compound & case & method & remark & result \\
\hline
polar o-phase (Pca21) ZrO$_2$ (010) film with 6 layers of metal ions and vacuum on both sides & polarization along c, H$_2$O adsorbed on both sides, 1 per side per 27 Å² surface cell & PBEsol on r2SCAN+rVV10 geometries & not checked against measurements; sensitive to the arrangement of H & absolute vacuum-level difference between the two surfaces 0.00 eV \\
slab model of the monoclinic Hf$_{0.5}$Zr$_{0.5}$O$_2$ (100) surface (P21/c, free-standing, 6 cation layers) & alternating Hf/Zr layers, NH substituted for O at 2 site(s) per 27 Å² cell on each side & r2SCAN+rVV10 & not checked against measurements; sensitive to the arrangement of H & absolute vacuum-level difference between the two surfaces 0.00 eV; ΔIP vs. bare film (bulk VBM reference, mean of both surfaces) -1.68 eV \\
freestanding nanosheet of polar Pmn2_1-phase HfO$_2$ with (110) faces and 5 cation layers & Miller indices referred to a 3.4 × 5.1 × 3.8 Å cell, 2 H$_2$O adsorbed per 47 Å² surface cell on each side & r2SCAN on r2SCAN+rVV10 geometries & not checked against measurements; sensitive to the arrangement of H & absolute vacuum-level difference between the two surfaces 0.03 eV \\
4-cation-layer rutile (P42/mnm) TiO$_2$(110) slab in vacuum & 2×1 supercell, 1 H$_2$O adsorbed on each surface per 38 Å² cell & HSE06 on r2SCAN+rVV10 geometries & not checked against measurements; sensitive to the arrangement of H & absolute vacuum-level difference between the two surfaces 0.01 eV; ΔIP vs. bare film (bulk VBM reference, mean of both surfaces) -1.14 eV \\
free-standing fluorite (Fm-3m) CeO$_2$(110) slab with 8 cation layers & surface loading of 4 HF for every 42 Å² of each face & r2SCAN on r2SCAN+rVV10 geometries & not checked against measurements; sensitive to the arrangement of H & absolute vacuum-level difference between the two surfaces 0.01 eV \\